CaZn3O4 in Cm / DFT-r2SCAN / frequency of the most intense Raman mode 548 cm^-1 / percent of the area under the Raman spectrum due to the strongest band 23 / Raman efficiency dS/dΩ of the most intense line 39 ×10⁻⁹ per cm per sr / Raman scattering efficiency dS/dΩ summed over all modes 160 ×10⁻⁹ per cm per sr / average electronic contribution to the dielectric constant 4.01
α-MoTe2 / r²SCAN+rVV10 and r²SCAN / frequency of the most intense Raman mode 178 cm^-1 / percent of the area under the Raman spectrum due to the strongest band 95 / Raman efficiency dS/dΩ of the most intense line 9600 ×10⁻⁹ per cm per sr / Raman scattering efficiency dS/dΩ summed over all modes 10000 ×10⁻⁹ per cm per sr / average electronic contribution to the dielectric constant 15.46 [experiment: electronic permittivity = 20.3 (2H, in the basal plane, infrared reflectivity)]
Sm3CuSnS7 in P63 / DFT-r2SCAN / frequency of the most intense Raman mode 347 cm^-1 / percent of the area under the Raman spectrum due to the strongest band 48 / Raman efficiency dS/dΩ of the most intense line 2900 ×10⁻⁹ per cm per sr / Raman scattering efficiency dS/dΩ summed over all modes 6000 ×10⁻⁹ per cm per sr / average electronic contribution to the dielectric constant 7.08
Na2CdSnS4 in I-4 / r²SCAN+rVV10 and r²SCAN / frequency of the most intense Raman mode 347 cm^-1 / percent of the area under the Raman spectrum due to the strongest band 51 / Raman efficiency dS/dΩ of the most intense line 580 ×10⁻⁹ per cm per sr / Raman scattering efficiency dS/dΩ summed over all modes 1100 ×10⁻⁹ per cm per sr / average electronic contribution to the dielectric constant 4.24
Li2SO4·H2O in P21 / DFT-r2SCAN / frequency of the most intense Raman mode 1001 cm^-1 / percent of the area under the Raman spectrum due to the strongest band 35 / Raman efficiency dS/dΩ of the most intense line 48 ×10⁻⁹ per cm per sr / Raman scattering efficiency dS/dΩ summed over all modes 140 ×10⁻⁹ per cm per sr / average electronic contribution to the dielectric constant 2.19
AsBFH4NO4 in Cc, no. 9 / r²SCAN+rVV10 and r²SCAN / frequency of the most intense Raman mode 502 cm^-1 / percent of the area under the Raman spectrum due to the strongest band 8 / Raman efficiency dS/dΩ of the most intense line 31 ×10⁻⁹ per cm per sr / Raman scattering efficiency dS/dΩ summed over all modes 410 ×10⁻⁹ per cm per sr / average electronic contribution to the dielectric constant 2.52
ordered In0.5Al0.5N in I-42d, no. 122 / DFT-r2SCAN / frequency of the most intense Raman mode 599 cm^-1 / percent of the area under the Raman spectrum due to the strongest band 57 / Raman efficiency dS/dΩ of the most intense line 350 ×10⁻⁹ per cm per sr / Raman scattering efficiency dS/dΩ summed over all modes 600 ×10⁻⁹ per cm per sr / average electronic contribution to the dielectric constant 5.60
beta-BaMo2O9Te / DFT-r2SCAN / frequency of the most intense Raman mode 942 cm^-1 / percent of the area under the Raman spectrum due to the strongest band 12 / Raman efficiency dS/dΩ of the most intense line 380 ×10⁻⁹ per cm per sr / Raman scattering efficiency dS/dΩ summed over all modes 3200 ×10⁻⁹ per cm per sr / average electronic contribution to the dielectric constant 4.34
Al4CO4 in Cmc2_1, no. 36 / DFT-r2SCAN / frequency of the most intense Raman mode 184 cm^-1 / percent of the area under the Raman spectrum due to the strongest band 16 / Raman efficiency dS/dΩ of the most intense line 12 ×10⁻⁹ per cm per sr / Raman scattering efficiency dS/dΩ summed over all modes 79 ×10⁻⁹ per cm per sr / average electronic contribution to the dielectric constant 3.14
AlF5Tl2 in Cmcm, no. 63 / DFT-r2SCAN / frequency of the most intense Raman mode 510 cm^-1 / percent of the area under the Raman spectrum due to the strongest band 63 / Raman efficiency dS/dΩ of the most intense line 17 ×10⁻⁹ per cm per sr / Raman scattering efficiency dS/dΩ summed over all modes 26 ×10⁻⁹ per cm per sr / average electronic contribution to the dielectric constant 2.64
CuEr3S7Si in P6_3, no. 173 / DFT-r2SCAN / frequency of the most intense Raman mode 403 cm^-1 / percent of the area under the Raman spectrum due to the strongest band 34 / Raman efficiency dS/dΩ of the most intense line 500 ×10⁻⁹ per cm per sr / Raman scattering efficiency dS/dΩ summed over all modes 1500 ×10⁻⁹ per cm per sr / average electronic contribution to the dielectric constant 6.89
RbLi7Si2O8 in C2/m / DFT-r2SCAN / frequency of the most intense Raman mode 832 cm^-1 / percent of the area under the Raman spectrum due to the strongest band 27 / Raman efficiency dS/dΩ of the most intense line 20 ×10⁻⁹ per cm per sr / Raman scattering efficiency dS/dΩ summed over all modes 72 ×10⁻⁹ per cm per sr / average electronic contribution to the dielectric constant 2.58
tetragonal NbO4Y in I4_1/a, no. 88 / DFT-r2SCAN / frequency of the most intense Raman mode 801 cm^-1 / percent of the area under the Raman spectrum due to the strongest band 29 / Raman efficiency dS/dΩ of the most intense line 370 ×10⁻⁹ per cm per sr / Raman scattering efficiency dS/dΩ summed over all modes 1300 ×10⁻⁹ per cm per sr / average electronic contribution to the dielectric constant 4.42
HNaO4SiZn in P2_12_12_1, no. 19 / DFT-r2SCAN / frequency of the most intense Raman mode 2815 cm^-1 / percent of the area under the Raman spectrum due to the strongest band 34 / Raman efficiency dS/dΩ of the most intense line 53 ×10⁻⁹ per cm per sr / Raman scattering efficiency dS/dΩ summed over all modes 160 ×10⁻⁹ per cm per sr / average electronic contribution to the dielectric constant 2.61
GaKNa2O3 in Pnma, no. 62 / DFT-r2SCAN / frequency of the most intense Raman mode 654 cm^-1 / percent of the area under the Raman spectrum due to the strongest band 52 / Raman efficiency dS/dΩ of the most intense line 53 ×10⁻⁹ per cm per sr / Raman scattering efficiency dS/dΩ summed over all modes 100 ×10⁻⁹ per cm per sr / average electronic contribution to the dielectric constant 2.82
chalcopyrite In0.5Al0.5As in I-42d, no. 122 / r²SCAN+rVV10 and r²SCAN / frequency of the most intense Raman mode 190 cm^-1 / percent of the area under the Raman spectrum due to the strongest band 25 / Raman efficiency dS/dΩ of the most intense line 990 ×10⁻⁹ per cm per sr / Raman scattering efficiency dS/dΩ summed over all modes 3900 ×10⁻⁹ per cm per sr / average electronic contribution to the dielectric constant 9.76
La2Se4Sr in I-42d, no. 122 / r²SCAN+rVV10 and r²SCAN / frequency of the most intense Raman mode 113 cm^-1 / percent of the area under the Raman spectrum due to the strongest band 39 / Raman efficiency dS/dΩ of the most intense line 720 ×10⁻⁹ per cm per sr / Raman scattering efficiency dS/dΩ summed over all modes 1900 ×10⁻⁹ per cm per sr / average electronic contribution to the dielectric constant 7.43
CaMgP4Si2 in I-4, no. 82 / DFT-r2SCAN / frequency of the most intense Raman mode 316 cm^-1 / percent of the area under the Raman spectrum due to the strongest band 22 / Raman efficiency dS/dΩ of the most intense line 340 ×10⁻⁹ per cm per sr / Raman scattering efficiency dS/dΩ summed over all modes 1600 ×10⁻⁹ per cm per sr / average electronic contribution to the dielectric constant 8.50
BPS4 in I222 / r²SCAN+rVV10 and r²SCAN / frequency of the most intense Raman mode 459 cm^-1 / percent of the area under the Raman spectrum due to the strongest band 47 / Raman efficiency dS/dΩ of the most intense line 1100 ×10⁻⁹ per cm per sr / Raman scattering efficiency dS/dΩ summed over all modes 2300 ×10⁻⁹ per cm per sr / average electronic contribution to the dielectric constant 4.40
CaSO4 in P6422 / DFT-r2SCAN / frequency of the most intense Raman mode 1020 cm^-1 / percent of the area under the Raman spectrum due to the strongest band 49 / Raman efficiency dS/dΩ of the most intense line 68 ×10⁻⁹ per cm per sr / Raman scattering efficiency dS/dΩ summed over all modes 140 ×10⁻⁹ per cm per sr / average electronic contribution to the dielectric constant 2.34 [experiment: CaSO4 (anhydrite, Cmcm): electronic permittivity = 2.5 (polycrystal, at optical frequencies)]
Ca3Ga2O12Si3 garnet / DFT-r2SCAN / frequency of the most intense Raman mode 370 cm^-1 / percent of the area under the Raman spectrum due to the strongest band 38 / Raman efficiency dS/dΩ of the most intense line 30 ×10⁻⁹ per cm per sr / Raman scattering efficiency dS/dΩ summed over all modes 77 ×10⁻⁹ per cm per sr / average electronic contribution to the dielectric constant 3.22
two-layer pseudowollastonite (CaO3Si) / DFT-r2SCAN / frequency of the most intense Raman mode 577 cm^-1 / percent of the area under the Raman spectrum due to the strongest band 22 / Raman efficiency dS/dΩ of the most intense line 26 ×10⁻⁹ per cm per sr / Raman scattering efficiency dS/dΩ summed over all modes 120 ×10⁻⁹ per cm per sr / average electronic contribution to the dielectric constant 2.72
B2BaS4 in Cc, no. 9 / DFT-r2SCAN / frequency of the most intense Raman mode 398 cm^-1 / percent of the area under the Raman spectrum due to the strongest band 9 / Raman efficiency dS/dΩ of the most intense line 84 ×10⁻⁹ per cm per sr / Raman scattering efficiency dS/dΩ summed over all modes 930 ×10⁻⁹ per cm per sr / average electronic contribution to the dielectric constant 4.53
wolframite-type O4ScTa / DFT-r2SCAN / frequency of the most intense Raman mode 629 cm^-1 / percent of the area under the Raman spectrum due to the strongest band 14 / Raman efficiency dS/dΩ of the most intense line 140 ×10⁻⁹ per cm per sr / Raman scattering efficiency dS/dΩ summed over all modes 1000 ×10⁻⁹ per cm per sr / average electronic contribution to the dielectric constant 4.66
AgAlHg2S4 in I-42m, no. 121 / DFT-r2SCAN / frequency of the most intense Raman mode 130 cm^-1 / percent of the area under the Raman spectrum due to the strongest band 34 / Raman efficiency dS/dΩ of the most intense line 3000 ×10⁻⁹ per cm per sr / Raman scattering efficiency dS/dΩ summed over all modes 9100 ×10⁻⁹ per cm per sr / average electronic contribution to the dielectric constant 6.97
HfP2S6 in R3, no. 146 / r²SCAN+rVV10 and r²SCAN / frequency of the most intense Raman mode 397 cm^-1 / percent of the area under the Raman spectrum due to the strongest band 26 / Raman efficiency dS/dΩ of the most intense line 1100 ×10⁻⁹ per cm per sr / Raman scattering efficiency dS/dΩ summed over all modes 4500 ×10⁻⁹ per cm per sr / average electronic contribution to the dielectric constant 5.85
K2O2Pd in Immm, no. 71 / DFT-r2SCAN / frequency of the most intense Raman mode 520 cm^-1 / percent of the area under the Raman spectrum due to the strongest band 35 / Raman efficiency dS/dΩ of the most intense line 150 ×10⁻⁹ per cm per sr / Raman scattering efficiency dS/dΩ summed over all modes 430 ×10⁻⁹ per cm per sr / average electronic contribution to the dielectric constant 4.03
SbSiTe3 in R-3, no. 148 / r²SCAN+rVV10 and r²SCAN / frequency of the most intense Raman mode 109 cm^-1 / percent of the area under the Raman spectrum due to the strongest band 41 / Raman efficiency dS/dΩ of the most intense line 46000 ×10⁻⁹ per cm per sr / Raman scattering efficiency dS/dΩ summed over all modes 110000 ×10⁻⁹ per cm per sr / average electronic contribution to the dielectric constant 15.65
CoP3Si3 in P2_1, no. 4 / DFT-r2SCAN / frequency of the most intense Raman mode 339 cm^-1 / percent of the area under the Raman spectrum due to the strongest band 7 / Raman efficiency dS/dΩ of the most intense line 1100 ×10⁻⁹ per cm per sr / Raman scattering efficiency dS/dΩ summed over all modes 16000 ×10⁻⁹ per cm per sr / average electronic contribution to the dielectric constant 16.31
alpha-Cl9Cs3Sb2 in P-3m1, no. 164 / r²SCAN+rVV10 and r²SCAN / frequency of the most intense Raman mode 248 cm^-1 / percent of the area under the Raman spectrum due to the strongest band 33 / Raman efficiency dS/dΩ of the most intense line 800 ×10⁻⁹ per cm per sr / Raman scattering efficiency dS/dΩ summed over all modes 2400 ×10⁻⁹ per cm per sr / average electronic contribution to the dielectric constant 3.58
half-Heusler ScPtSb in F-43m / DFT-r2SCAN / frequency of the most intense Raman mode 154 cm^-1 / percent of the area under the Raman spectrum due to the strongest band 95 / Raman efficiency dS/dΩ of the most intense line 18000 ×10⁻⁹ per cm per sr / Raman scattering efficiency dS/dΩ summed over all modes 19000 ×10⁻⁹ per cm per sr / average electronic contribution to the dielectric constant 15.99
CaMg5S6 in C2/m, no. 12 / DFT-r2SCAN / frequency of the most intense Raman mode 271 cm^-1 / percent of the area under the Raman spectrum due to the strongest band 15 / Raman efficiency dS/dΩ of the most intense line 5.4 ×10⁻⁹ per cm per sr / Raman scattering efficiency dS/dΩ summed over all modes 36 ×10⁻⁹ per cm per sr / average electronic contribution to the dielectric constant 4.89